Simulation summary

formula; symmetry; system; method; remark; result
zinc-blende SiGe; F-43m; P on Ge's site next to P on Si's site, an ordered alloy, charge +1, C3v symmetry, local vibrational mode: the only one, 2-fold degenerate; RPBE at r²SCAN's lattice; -; harmonic wavenumber (64-site cell, one k-point) 436 cm-1
CaF2 (calcium fluoride); Fm-3m; interstitial hydrogen next to substitutional sodium on the calcium site, charge 0, C2v symmetry, local vibrational mode: the 3rd highest of 4, a bend or wag of H across its bonds to F and F; RPBE at r²SCAN's lattice; -; harmonic wavenumber 1077 cm-1
adsorbate-free Mo(110); -; "band of the antisymmetric deformation of CH3 bonded to N (the higher in wavenumber of 2 such; 2 modes per cell) at the reacting site before the step NMe2* → NMe* + CH3* (earlier: NMe2 is adsorbed alone), 1.1 nm² cell"; r²SCAN+rVV10; such values missed their lab check in r2SCAN+rVV10; "harmonic wavenumber (intensity-weighted mean) 1477 cm-1; harmonic wavenumber with D in place of H 1069 cm-1"
4H-SiC; -; substitutional nitrogen on the carbon site next to antisite carbon on the silicon sublattice, 4H polytype, charge 0, Cs symmetry, local vibrational mode: the 2nd highest of 3, mostly of atoms other than the defect's C and N, in a phonon gap; DFT-r2SCAN; its lab check passed, but had no case like this; "harmonic wavenumber 713 cm-1; harmonic wavenumber (¹³C in place of ¹²C at a C 1.57 Å from the defect's C) 702 cm-1"
α-cristobalite SiO2(101) with 4.9 single silanols per nm²; -; loss peak (mostly the O-H stretch of weakly hydrogen-bonded OH bonded to Si) in the infrared difference spectrum (after less before, reacting groups only, field normal to the surface, 20 cm-1 line width) of the step Ga-O-H* + HfCl4 → Ga-O-HfCl3* + HCl (earlier: GaMe3 binds at O-H and loses Me as CH4, then H2O replaces the grafted group's Me with OH, releasing CH4 (twice)), 1.6 nm² cell; r²SCAN+rVV10; "such values missed their lab check in r2SCAN+rVV10; the product may have lower forms"; harmonic wavenumber 3770 cm-1
(2×1)-reconstructed Ge(100) surface with each dimer capped by one SH and one H and all SH on the same side of the row; -; "band of the bend of SH bonded to Ge (the lower in wavenumber of 2 such; one mode per cell) at the reacting site before the step S-H* + SiMe3(NMe2) → S-SiMe3* + HNMe2, 1.3 nm² cell"; r²SCAN+rVV10; -; "harmonic wavenumber 696 cm-1; harmonic wavenumber with D in place of H 507 cm-1"
OH-terminated amorphous InGaZnO4 (6.9 OH nm⁻²); -; "band of the bend of OH bonded to Ga and In (the lower in wavenumber of 2 such; one mode per cell) at the reacting site before the step O-GaMe2* + H2O → O-GaMe(OH)* + CH4 (earlier: GaMe3 binds at O-H and loses Me as CH4), 1.2 nm² cell"; r²SCAN+rVV10; "such values missed their lab check in r2SCAN+rVV10; one small patch, and a learned potential made the glass"; "harmonic wavenumber 783 cm-1; harmonic wavenumber with D in place of H 568 cm-1"
β-Si3N4(0001) with surface densities of 6.0 nm⁻² for NH2 and 6.0 nm⁻² for NH; -; "band of the C-O stretch of CO bonded to Ru (the higher in wavenumber of 2 such; one mode per cell) at the reacting site after the step Ru(dmbd)(CO)3 → Ru(dmbd)(CO)2* + CO (dmbd = 2,3-dimethylbutadiene), 1.5 nm² cell"; rev-vdW-DF2; "such values missed their lab check in r2SCAN+rVV10; the product may have lower forms"; harmonic wavenumber 1953 cm-1
C; Fd-3m; substitutional tin next to substitutional nitrogen, charge -1, Cs symmetry, local vibrational mode: the only one, an asymmetric C-N-C stretch; RPBE at r²SCAN's lattice; -; harmonic wavenumber 1564 cm-1
Si(100)-(2×1):H with one H bonded to each Si of every dimer; -; "band of the C-C stretch of CH3 bonded to C (mixed with the N-C stretch of CH3 bonded to N; N-C stretch of CH2 bonded to C and N; the 2nd highest in wavenumber of 3 such; one mode per cell) at the reacting site after the step Si-H* + Hf(NEtMe)4 → Si-Hf(NEtMe)3* + HNEtMe, 1.2 nm² cell"; rev-vdW-DF2; the product may have lower forms; harmonic wavenumber 983 cm-1
adsorbate-free Ir(111); -; band of the bend of OH bonded to two Ir (2 modes per cell) at the reacting site after the step H2O → OH* + H* (H2O dissociates at a bond to H), 1.0 nm² cell; rev-vdW-DF2; "such values missed their lab check in r2SCAN+rVV10; the product may have lower forms"; harmonic wavenumber (intensity-weighted mean) 741 cm-1
α-Al2O3(0001) (hydroxylated, bridging OH: 15.3 nm⁻²); -; band of the O-H stretch of weakly hydrogen-bonded OH bonded to two Al (3 modes per cell) at the reacting site after the step O-H* + HfI4 → O-HfI3* + HI, 1.4 nm² cell; DFT-PBEsol; "such values missed their lab check in r2SCAN+rVV10; the product may have lower forms"; harmonic wavenumber (intensity-weighted mean) 3591 cm-1
monoclinic HfO2; P21/c; substitutional sulfur on the oxygen site next to substitutional barium on the hafnium site, charge +4, at a 3-fold site of O, C1 symmetry, local vibrational mode: the 3rd highest of 3, mainly a stretch of O-S; HSE06 at r²SCAN's lattice; "its lab check passed, but had no case like this; may lie within the host's longitudinal optical band"; harmonic wavenumber 890 cm-1
alpha-GaN; -; substitutional manganese on the gallium site next to substitutional magnesium on the gallium site, charge -1, Cs symmetry, local vibrational mode: the 3rd highest of 4, in a phonon gap; RPBE at r²SCAN's lattice; its lab check passed, but had no case like this; harmonic wavenumber 356 cm-1
adsorbate-free Ru(0001); -; "band of the O-C stretch of CH2 bonded to O and Ru (mixed with the wag of CH2 bonded to O and Ru; one mode per cell) at the reacting site after the step OMe* → H2C=O* + H* (earlier: OMe is adsorbed alone), 1.0 nm² cell"; rev-vdW-DF2; "such values missed their lab check in r2SCAN+rVV10; the product may have lower forms"; harmonic wavenumber 902 cm-1
TiN(111) with the next N layer sites fully taken by O and one third of the O capped with H; -; "band of the skeletal bend at Ti bonded to three N and three O (mixed with the motion of the slab's own bonds; 4 modes per cell), 0.9 nm² cell"; rev-vdW-DF2; "such values missed their lab check in r2SCAN+rVV10; an idealized termination; less sure, as it couples to atoms that were held"; harmonic wavenumber (intensity-weighted mean) 306 cm-1
adsorbate-free Cu(100); -; "band of the umbrella of CH3 bonded to N (mixed with the antisymmetric deformation of CH3 bonded to Si; 2 modes per cell) at the reacting site after the step SiMe3(NMe2) → SiMe3* + NMe2*, 1.0 nm² cell"; DFT-PBEsol; "such values missed their lab check in r2SCAN+rVV10; the product may have lower forms"; harmonic wavenumber (intensity-weighted mean) 1350 cm-1
zinc blende GaAs; -; interstitial lithium next to substitutional magnesium on the gallium site, charge 0, C2v symmetry, local vibrational mode: the 3rd highest of 6; RPBE at r²SCAN's lattice; -; harmonic wavenumber (64-site cell, one k-point) 381 cm-1
wurtzite AlN; -; nitrogen self-interstitial, charge -1, Cs symmetry, local vibrational mode: the only one, an asymmetric N-N-Al stretch; HSE06 at r²SCAN's lattice; -; harmonic wavenumber 1162 cm-1
zinc blende GaP; -; substitutional nitrogen on the phosphorus site next to substitutional magnesium on the gallium site, charge -1, C3v symmetry, local vibrational mode: the 3rd highest of 3, in a phonon gap; DFT-r2SCAN; its lab check passed, but had no case like this; "harmonic wavenumber 274 cm-1; harmonic wavenumber (64-site cell, one k-point) 273 cm-1; harmonic wavenumber (²⁶Mg in place of ²⁴Mg at the defect's Mg) 271 cm-1"
tungstenite (WS2); P63/mmc; interstitial hydrogen next to substitutional tantalum on the tungsten site, 2H polytype, at the measured lattice, charge 0, C2v symmetry, local vibrational mode: the 3rd highest of 4; DFT-r2SCAN; -; "harmonic wavenumber 775 cm-1; harmonic wavenumber (D in place of the defect's H) 561 cm-1"
α-BeO; -; substitutional boron on the beryllium site next to substitutional boron on the beryllium site, charge -1, C1 symmetry, local vibrational mode: the only one, shared by the defect's B and B; PBEsol at r²SCAN's lattice; its lab check passed, but had no case like this; harmonic wavenumber 1191 cm-1